DFT results

| Compound | Space group | System | Theory | Remark | Result |
|---|---|---|---|---|---|
| single added Ir atom in borophosphosilicate glass of composition B:P:Si = 3:2:14 | - | +3 charge state, Fermi level at the middle of the gap, averaged over supercells using the most stable site in each | DD-PBE0 on r2SCAN geometries | not checked against measurements; the glass is a bond-switching model | solution energy (against a free Ir atom) 2.22 eV |
| amorphous oxide with a metal composition of In:Ga:Zn = 3:2:1 | - | O atom (bonded to 3 In; to 4 In without the defect; 3.88 Å from the defect) at interstitial H (charge -1; as a hydroxyl; nearest metals In at 2.6 Å, Ga at 2.6 Å, In at 2.6 Å, In at 2.6 Å and Ga at 2.9 Å) | HSE06 on r2SCAN geometries | such values missed their lab check; a learned potential made the glass; it may ionize in a larger cell; metals trap two of the electrons, and in HSE06 such forms are almost never as stable as charge +1 | quadrupole coupling C_Q of ¹⁷O 4.08 MHz |
| clean InP(111)A-2×2 | - | reaction InCH3(g) → InCH3* (adsorption of a growth species), 1.80 nm² cell | RPBE//r2SCAN+rVV10 | not checked against measurements | adsorption energy (negative if bound) -0.99 eV |
| BN | F-43m, no. 216 | Mg_B–Si_B pair, charge +1, spin 1/2, about Cs symmetry, nucleus: N with 4 B at 1.56 to 1.57 Å, 2.31 Å from the atom with the most spin, mean of 2 alike | PBEsol on HSE06 geometries | - | isotropic ¹⁴N hyperfine coupling a 3.08 MHz; axial ¹⁴N hyperfine coupling b (A∥ = a + 2b) 3.60 MHz; quadrupole coupling eQVzz/h of ¹⁴N 0.38 MHz; net spin on the atom (in its Voronoi cell) 0.057 electrons |
| MgO | - | Ni_Mg center, charge -1, spin 1/2, about D2h symmetry, nucleus: O with 5 Mg at 1.98 to 2.08 Å and 1 Ni at 2.26 Å, 2.26 Å from the atom with the most spin, mean of 2 alike | r2SCAN on HSE06 geometries | - | quadrupole coupling eQVzz/h of ¹⁷O -0.14 MHz; net spin on the atom (in its Voronoi cell) 0.004 electrons |
| bare Al(111) surface | - | O atom (in CO; bonded to C) of reacted CO2 (split into O (on Al) and CO (on Al)), adsorbed at an areal density of 0.91/nm² | PBEsol ΔSCF on r2SCAN+rVV10 geometries | not checked against measurements; other products may be lower | core-level O 1s binding-energy shift (relative to O bonded to C in gaseous CO2, after adding the adsorbate-free surface's work function) -4.68 eV |
| the reaction Co(CO)4(g) + 2 SiH3Cl(g) → CoSi(s) + SiCl2(g) + 4 CO(g) + 3 H2(g) | - | - | ωB97M-V with measured sublimation enthalpies and rev-vdW-DF2's formation energy of the solid | this method missed its lab check | reaction enthalpy at 298 K 0.05 eV |
| ZnO | - | In_Zn–Va_Zn pair, most stable configuration of each charge state | DD-r2SCAN | not checked against measurements | relaxation volume (charge -1, Fermi level at the valence band top) 3.6 Å³; relaxation volume (charge -1, Fermi level at the conduction band bottom) 1.1 Å³; slope of the formation energy with tensile biaxial strain in the (001) plane (charge -1, Fermi level at the valence band top) -151 meV/%; slope of the formation energy with tensile strain under uniaxial stress along [100] (charge -1, Fermi level at the valence band top) -41 meV/% |
| monoclinic ZrO2 | P21/c | C on O's site next to Ta on Zr's site, charge 0, spin 1/2, on the O site with 4 Zr at a mean 2.21 Å, about C1 symmetry, nucleus: C with 1 Ta at 2.04 Å and 3 Zr at 2.25 to 2.35 Å, part of the defect and with the most spin | HSE | this charge is never the stable one | isotropic ¹³C hyperfine coupling a 29.5 MHz; axial ¹³C hyperfine coupling b (A∥ = a + 2b) 57.3 MHz; net spin on the atom (in its Voronoi cell) 0.692 electrons; net s spin on the atom (in its PAW sphere) 0.016 electrons; net p spin on the atom (in its PAW sphere) 0.336 electrons |
| GaP | - | Pt_Ga center, charge +1, spin 1, about Cs symmetry, nucleus: P with 4 Ga at 2.36 Å, 5.95 Å from the atom with the most spin, mean of 2 alike | HSE | the ground state is unsure; the isotropic part lacks core polarization | principal ³¹P hyperfine value (smallest in size) 17.3 MHz; principal ³¹P hyperfine value (middle in size) 17.7 MHz; principal ³¹P hyperfine value (largest in size) 32.7 MHz |
| Pt(110)/m-Hf0.5Zr0.5O2(001) (P21/c)/Pt(110) capacitor under short-circuit boundary conditions | - | 8 cation planes thick, ordered alloy, clamped to the polar phase's lattice, twofold axis a along the polar phase's long axis, fcc Pt strained to fit the film, abrupt single-domain model | HSE06 band edges on the r2SCAN+rVV10 line-up | this method missed its lab check; the electrode is strained by up to 5.7%; an electrode reconstructed | electron barrier (mean of both interfaces) 2.35 eV; hole barrier (mean of both interfaces) 3.10 eV |
| GaN | - | O_N–H_i pair, spin state with total moment 1 μB for defect charge +1 and 0 μB for defect charge 0, metastable form of the defect at charge 0 | r²SCAN | one charge is never the lowest (negative U); the pair isn't bound at some charges; one charge would lose its carrier to a band; such energies were too low in their lab check | vertical photoionization energy (electron release from charge 0) 0.82 eV; vertical emission energy if radiative (hole capture at charge 0) 1.55 eV |
| short-circuited Pd(110)/Hf0.5Zr0.5O2(001)/Pd(110) capacitor with a polar Pca2_1 film | - | 8 cation planes thick, ordered alloy, fcc Pd strained to fit the film, abrupt single-domain model, polarization counted from cubic fluorite, polarized from bottom to top, with one O moved from the film's outermost layer into the electrode at the bottom interface, one per 79 Å², neutral cell | spin-polarized r2SCAN+rVV10 on geometries relaxed without spin | the same calculation in r2SCAN+rVV10 missed its lab check; an electrode reconstructed; the defect may be spread over several sites; includes a slide or shear of the stack | energy to move that O into the electrode 2.53 eV |
| a-HfO2 terminated by OH at an areal density of 6.7 nm⁻² | - | band of the bend of OH bonded to two Hf (the 3rd highest in wavenumber of 7 such; one mode per cell) at the reacting site after the step O-HfCl3* + H2O → O-HfCl2(OH)* + HCl (earlier: HfCl4 binds at O-H and loses Cl as HCl), supercell cross-section 1.2 nm² | GGA-PBEsol | such values missed their lab check in r2SCAN+rVV10; one small patch, and a learned potential made the glass; the product may have lower forms | harmonic wavenumber 934 cm-1 |
| SrF2 (111) | - | reaction Sr* + 2 F* + 2 HBr(g) → Sr vacancy + SrBr2(g) + 2 HF(g) at a top Sr atom (originally bonded to 7 F), 1.29 nm^2 surface supercell | r2SCAN+rVV10 | this method missed its lab check on which materials etch | overall reaction energy per atom removed 5.98 eV |
| aqueous-phase hydrolysis of the Al-N linkage by water in the Al(OH)2(H2O)-NH2 cluster representing AlN | - | +3 explicit H2O, pure H2O, hydrolysis | PBE0-D3(BJ)/SMD//B3LYP-D4 | this method missed its lab check; the metal has fewer neighbors than in many solids, so may react far more easily than its film; the metal may hold too few waters; ωB97M-V's barriers on metals are below measured ones | Gibbs energy barrier at 25 °C (largest rise from the reactants or any minimum reached first) 31.9 kJ/mol; log10 of the Eyring rate per bond in s⁻¹ (25 °C, in pure water) 7.2 |
| K/Nb co-doped perovskite CaTiO3 (4 K_Ca + 4 Nb_Ti per 8 f.u.) | - | single SQS, zero stress, space group P1 | r2SCAN+rVV10 | not checked against measurements | effective coordination number of K 10.7; largest displacement of K from its ideal site 0.12 Å; mean bond length of Ti 1.944 Å; shortest bond of Ti 1.795 Å; effective coordination number of Ti 5.4; largest displacement of Ti from its ideal site 0.21 Å |
| W(110)-(2×1)-O (θ = 1/2, 3-fold hollow sites) | - | N atom (in C6H18N3Ti; bonded to 2 C and Ti, and to W of the surface) of the adsorbed product of the step Ti(NMe2)4 → Ti(NMe2)3* + NMe2*, adsorbed at an areal density of 0.88/nm² | r2SCAN ΔSCF on r2SCAN+rVV10 geometries | not checked against measurements; the product may have lower forms | core-level N 1s binding-energy shift (relative to N bonded to 2 C and Ti in gaseous Ti(NMe2)4, after adding the adsorbate-free surface's work function) 0.48 eV; initial-state part of the N 1s shift (relative to N bonded to 2 C and Ti in gaseous Ti(NMe2)4, after adding the adsorbate-free surface's work function) 2.55 eV; final-state (screening) part of the N 1s shift (relative to N bonded to 2 C and Ti in gaseous Ti(NMe2)4, after adding the adsorbate-free surface's work function) -2.07 eV |
| CoSi2 | Fm-3m, no. 225 | freestanding [110]-oriented nanowire, 1.94 nm in diameter,, wire stoichiometry Co30Si59, 89 atoms in the 1D unit cell, temperature 300 K, axial current flow | RPBE on rescaled r2SCAN geometries | not checked against measurements | ballistic conductance 23.1 G₀; ballistic conductance per cross-sectional area 0.588 ×10¹⁵ S/m²; ratio to the bulk's ballistic conductance per area 0.750; ratio to the bulk's conductivity (at the same constant relaxation time) 0.364 |
| isolated scandium adatom on an unsupported 2H-MoTe2 monolayer | - | - | HSE | the same atoms are lower as another defect; such values missed their lab check | transition level above valence band (+1/0) 0.88 eV; transition level below conduction band (+1/0) 0.69 eV; transition level relative to the vacuum level (+1/0) -4.33 eV |
| ZrSSe/PtSe2 van der Waals bilayer in AbC CbA stacking, upper ZrSSe layer with S facing PtSe2, Se facing vacuum and Zr in between | - | bottom-up stacking notation, uppercase anions, strained into a commensurate 1×1 cell | LDA | not checked against measurements | energy relative to AbC AcB stacking 43.13 meV per unit cell; interlayer spacing between the facing atomic planes 3.409 Å; electrostatic potential step (vacuum above minus below) -374.3 mV |
| carbon-alloyed rutile TiO2 containing 1 C in place of Ti per 16 formula units | - | stress-free, space group Cm, the ideal rutile cell's axes a ≤ b, single domain at 0 K and fixed strain | r2SCAN+rVV10 with PBEsol's Born charges and ε∞ | this method missed its lab check; functionals disagree over twofold along one direction; the cell is polar, so this may be a frozen ferroelectric's response; undoped rutile TiO2 comes out much too soft | lowest principal static permittivity 120; middle principal static permittivity 142; highest principal static permittivity 211 |
| NbB2 | P6/mmm, no. 191 | Li diffusion by exchange with a vacancy, occupying the Nb lattice site, associated with a missing Nb atom | r²SCAN | not checked against measurements; the ideal crystal is unstable in this method; activation energies built on it missed their lab check | migration barrier (within the (001) plane) 5.89 eV; upper bound on the migration barrier (in all three dimensions) 8.58 eV; top of the highest hop in which the guest moves (above the lowest guest-vacancy pair) 1.99 eV |
| Ge(100)-(2×1), with one H on each dimer atom | - | band of the rock of CH3 bonded to C (mixed with the rock of CH2 bonded to C and N; the 2nd highest in wavenumber of 3 such; one mode per cell) at the reacting site after the step Ge-H* + Hf(NEtMe)4 → Ge-Hf(NEtMe)3* + HNEtMe, 1.3 nm² cell | GGA-PBEsol | the product may have lower forms | harmonic wavenumber 762 cm-1 |
| free sheet of graphene | - | one impact of a neutral 25 eV F atom, incident along the normal, on a line that passes 1.10 Å from C at the top and 1.11 Å from C at the top, slab at 0 K, at the moment of the greatest force on the projectile | r2SCAN+rVV10 on r2SCAN geometries | not checked against measurements; one trajectory, not a mean | potential energy (relative to the slab at rest and the projectile far away) 12.62 eV |
| GaAl7N8 | Cm | Ir on Ga's site, an ordered alloy | HSE | - | distance from the Ir atom to its nearest neighbour, N (charge +2) 1.91 Å; displacement of the Ir atom from the lattice site (charge +2) 0.17 Å; distance from the Ir atom to its nearest neighbour, N (charge +1) 1.97 Å; displacement of the Ir atom from the lattice site (charge +1) 0.20 Å; distance from the Ir atom to its nearest neighbour, N (charge 0) 2.05 Å; displacement of the Ir atom from the lattice site (charge 0) 0.12 Å |
| TiN(100) surface, no adsorbates or surface termination groups | - | reaction AlCl3 → AlCl2* + Cl* (dissociative adsorption), periodic surface cell, 1.16 nm² | rev-vdW-DF2//r2SCAN+rVV10 | not checked against measurements; its electronic state is in doubt | adsorption energy before reaction (negative if bound) -2.63 eV |
| N diffusion into the Mo(100) surface | - | 10.1 nitrogen adatoms per square nanometer (8 per cell), all left on the surface but the most weakly bound, which moves from its best buried site no deeper than 2.15 Å to its best site 2.15 to 4.3 Å deep | BEEF-vdW + harmonic transition-state theory on rescaled rev-vdW-DF2 geometries and vibrations | not checked against measurements | log10 of the rate constant in s⁻¹ (200 °C) -6.5; log10 of the rate constant in s⁻¹ (300 °C) -3.1; log10 of the rate constant in s⁻¹ (400 °C) -0.8 |
| β-Si3N4(0001) with 6.0 Si-H and 6.0 NH per nm² | - | O atom (in HO2; bonded to O, and to Si of the surface) of reacted O2 (turned into HO2 (with H from the slab, on Si)), adsorbed at an areal density of 0.67/nm² | PBEsol ΔSCF on r2SCAN+rVV10 geometries | its lab check passed, but had no case like this; other products may be lower; less sure, as electrons probably drifted into a level that the hole pulls down | core-level O 1s binding energy (from the vacuum level of the adsorbate-free surface, calibrated to one measured line) 537.32 eV |
| 4H-SiC | P63mc | Be on Si's site next to Ga on Si's site, 4H polytype, charge 0, spin 1/2, on the hexagonal site of Si and the hexagonal site of Si, about C1 symmetry, nucleus: Si with 4 C at 1.86 to 1.90 Å, 1.86 Å from the atom with the most spin | PBEsol on HSE06 geometries | not fully relaxed; probably depends on the cell's size; the isotropic part lacks core polarization | isotropic ²⁹Si hyperfine coupling a 6.12 MHz; axial ²⁹Si hyperfine coupling b (A∥ = a + 2b) 0.14 MHz |
| Zn substituting for Si near the a-SiO2/a-InGaZnO4 interface | - | 1.1 Å from interface 1 in a-SiO2, coordinated by 4 O | HISS | one site in one model; involves a charge at which the stack's own anions bond to each other; not converged with the cell's size; the same calculation in HSE06 missed its lab check | transition level above valence band of amorphous InGaZnO4 (+2/+1) 0.37 eV |
| penetration of atomic oxygen into the silicon-terminated (011) surface of PtSi | - | with b < a < c, O loading of 1.3 atoms/nm², from the most stable site in the first 2.37 Å beneath the surface to the most stable site 2.37–4.73 Å beneath it | RPBE + harmonic transition-state theory on rescaled rev-vdW-DF2 geometries and vibrations | not checked against measurements; metastable, as a structure with a displaced host atom lies lower | log10 of the rate constant in s⁻¹ (200 °C) -1.1; log10 of the rate constant in s⁻¹ (300 °C) 1.4; log10 of the rate constant in s⁻¹ (400 °C) 3.1 |